Within MACE-MPA-0 (machine-learned potential), a (11-20)-oriented surface of rhombohedral Ga2Al3AsSb4 (R3m) (thickness t = 6.4 Å) is found to have a specific surface energy of 0.47 J/m2.
Within PBE, a (100)-oriented surface of tetragonal zirconium vanadium silicide (ZrVSi) (P4/nmm) (thickness t = 5.5 Å) is found to have a density of electronic states g(E) within roughly 0.2 eV on either side of the Fermi level of 1.094 states/eV per atom.
rhombohedral titanium platinum aluminum phosphide (Ti2Pt2AlP) (R3m) was studied in HSE06, where its calculated largest spacing between adjacent energy levels near the Fermi level equals 1.417 eV and its calculated energy gap between occupied and unoccupied states equals 1.417 eV.
A 2D sheet of zirconium titanium tin sulfide (Zr2TiSnS8) was studied in PBEsol, where its hole effective mass (harmonic mean over directions) equals 0.334 m_0.
A (111)-oriented surface of Cs2SnI6 double perovskite (thickness t = 7.0 Å) was studied in r²SCAN, where its electron affinity (EA) equals 5.09 eV.
The V_Al⁰ defect (site 4 of 4) in trigonal Al4TeSeS2 (P3m1) (32-atom supercell, referenced to the pure elements) was studied in SevenNet-l3i5+D3(BJ) (machine-learned potential), where its formation energy equals 0.42 eV.
Within r²SCAN, monoclinic barium bismuth lead oxide (Ba2BiPbO6) (C2/m) is found to have a density of electronic states g(E) within roughly 0.4 eV on either side of the Fermi level of 0.088 states/eV per atom and a formation energy referenced to the C2/m phases of BaBiO3 and BaPbO3 of -6.019 meV atom⁻¹.
A neutral O vacancy (next to 3 Sn) in Sn3SiO8 (Cmmm) (24-atom cell, from the pure elements) was studied in SevenNet-l3i5+D3(BJ) (machine-learned potential), where its formation energy equals 4.42 eV.
Within PBEsol, the C_i⁰ defect in rhombohedral Zr3CN (R-3) (supercell of 30 atoms) is found to have a density of electronic states g(E) within roughly 0.4 eV on either side of the Fermi level of 0.509 states/eV per atom.
Experiment gives bulk MgO (Fm-3m) a band gap of 7.67 eV (ground-state structure, not zinc-blende). Within PBE, the (10-10) surface of h-MgO (P63/mmc) (15.2 Å film) is found to have a calculated Eg^dir of 3.050 eV.
A 2D sheet of molybdenum sulfide (MoS2) was studied in HSE03, where its calculated largest spacing between adjacent energy levels near the Fermi level equals 1.968 eV and its calculated energy gap between occupied and unoccupied states equals 1.968 eV.
In experiments on Sb2Se3 (Pnma), the electron affinity is 4.15 eV. Within PBEsol+D3(BJ), a 2D sheet of rhombohedral Sb2Se3 (2-layer slab) is found to have an electron affinity (EA) of 5.01 eV.
Within LDA, a (11-20)-oriented surface of trigonal gallium aluminum nitride (GaAlN2) (P3m1) (thickness t = 4.8 Å) is found to have an E_vac − E_VBM of 5.73 eV.
A (110)-oriented surface of zinc-blende InN (thickness t = 10.6 Å) was studied in PBEsol, where its E_vac − E_VBM equals 5.25 eV.
Within PET-OMat-S (machine-learned potential), cubic intermetallic IrPd3 (Pm-3m) is found to have a formation enthalpy of 0.13 eV per atom.
Within PBEsol, a (100)-oriented surface of orthorhombic GeSiO4 (Cmmm) (thickness t = 9.2 Å) (remark: doubtful: it includes the strain energy of another functional's geometry) is found to have a specific surface energy of 1.38 J/m2.
A sheet of WSSe was studied in HSE06, where its calculated largest spacing between adjacent energy levels near the Fermi level equals 2.271 eV and its calculated energy gap between occupied and unoccupied states equals 2.271 eV.
Within GFN1-xTB (tight binding), P substituting for Se in a sheet of NbSSe (14.3% P) is found to have a density of electronic states g(E) within roughly 0.4 eV on either side of the Fermi level of 1.114 states/eV per atom.
orthorhombic manganese zinc fluoride (MnZnF4) (Cmmm) was studied in PBE, where its calculated largest spacing between adjacent energy levels near the Fermi level equals 1.221 eV and its calculated energy gap between occupied and unoccupied states equals 1.221 eV.
Within r²SCAN, a (010)-oriented surface of monoclinic Ge5STe4 (Cm) (thickness t = 4.1 Å) is found to have an electron affinity (EA) of 3.96 eV.
A sheet of In2TeSe (C2/m) (1 layer) was studied in r2SCAN+D3(BJ), where its conduction-band effective mass equals 0.45 m_0.
Within LDA, a neutral Cu vacancy in YCu2 (Imma) (24-atom cell, Y-rich) (remark: doubtful: it includes the strain energy of another functional's geometry) is found to have a formation energy of 0.93 eV.
The In_Zn defect in rhombohedral tin zinc telluride (SnZnTe2) (R3m) (1 out of 7) was studied in MACE-MPA-0+D3(BJ) (machine-learned potential), where its ΔE_sub equals 0.07 eV.
A sheet of WMoO4 (Cm) (2 layers) was studied in HSEsol, where its electron affinity (EA) equals 5.53 eV.